First-principles data

Hf6AlP2 in P-62m / DFT-r2SCAN / resistivity times mean free path along worst axis 64.4 ×10⁻¹⁶ Ω m²
Y2H2TeSe in P-3m1 / DFT-r2SCAN / hole mass (in the ab plane) 0.64 m_e / hole mass (along c) 3.1 m_e
CuBrCl in Cmc2_1, #36 / r²SCAN+rVV10 / mean electron mass 8.60 m_e
Hf3AgC in Cmcm, #63 / DFT-r2SCAN / volume 17.5 Å³/atom
BaAgW2O8 in P-1 / DFT-r2SCAN / mean Bader charge (Ag) 1.06 e / mean Bader charge (Ba) 1.71 e / mean Bader charge (W) 3.07 e / mean Bader charge (O) -1.11 e
Y2Ir3CuSi4 in P-4m2, #115 / DFT-r2SCAN / bulk modulus 172 GPa
Rb2HfS3 in Cmcm / r²SCAN with spin–orbit coupling / valence spin splitting 0.00 meV / valence spin splitting coefficient α 0.00 eV Å / conduction spin splitting 0.00 meV / conduction spin splitting coefficient α 0.00 eV Å
Fe3Ir in Pmmn, #59 / DFT-r2SCAN / mean Bader basin volume (Fe) 10.6 Å³ / mean Bader basin volume (Ir) 18.4 Å³
ordered Mg0.5Cd0.5S in R3m, #160 / GW (G₀W₀@r²SCAN) / calculated least direct gap 3.47 eV / quasiparticle weight at valence top 0.78 / quasiparticle weight at conduction bottom 0.82 / calculated band gap with spin-orbit coupling 3.45 eV / calculated least direct gap with spin-orbit coupling 3.45 eV
Y2RuInC in P4/mmm, #123 / DFT-r2SCAN / states at the Fermi level 0.54 per eV per atom
RaVSeS2 in Amm2 / r²SCAN+rVV10 / states at the Fermi level 0.43 per eV per atom
Rb2CeCuCl8 in P-1, #2 / DFT-HSE06 / calculated band gap 2.53 eV
Co2NiAl in I-4m2 / DFT-r2SCAN / wavelength (dip in reflectance) 600 nm / reflectance (dip in reflectance) 53 %
CuAu2Zn in P4/mmm, #123 / DFT-r2SCAN / unscreened plasma energy of free electrons 8.54 eV / least unscreened plasma energy over polarisations 7.94 eV / plasmonic quality −ε1/ε2 at 633 nm 2.6 / sunlight absorbed by an opaque piece 20 % / daylight through a 10 nm film 46 % / width of hyperbolic range 0.00 eV
Ce2TeF4 in R-3m, #166 / r²SCAN+U / hole mass (in the ab plane) 0.61 m_e
ordered BaTe0.5Se0.5 in R3m, #160 / r²SCAN+rVV10 shifted to the HSE06 gap / refractive index at long wavelengths 2.28 / electronic permittivity 5.19 / refractive index at 589 nm 2.44 / birefringence at long wavelengths 0.080 / birefringence at 589 nm 0.106 / Abbe number 8.9